Computed values

CdC₄N₂H₄Cl₂ in #12, (100) face, 5.8 Å thick film by HISS → calculated E_g (direct) 4.262 eV